Simulation summary

formula & system & method & remark & isotropic ¹¹⁹Sn hyperfine coupling a [MHz] & axial ¹¹⁹Sn hyperfine coupling b (A∥ = a + 2b) [MHz] \\
\hline
rutile stannic oxide & carbon substitutional on oxygen (C$_{\mathrm{O}}$), charge +3, spin 1/2, about C1 symmetry, nucleus: Sn with 4 O at 1.96 to 2.12 Å and 1 C at 2.18 Å, 2.18 Å from the atom with the most spin & PBEsol on HSE06 geometries & this charge is never the stable one; a lower, rearranged state exists; the isotropic part lacks core polarization & -2809 & -70.6 \\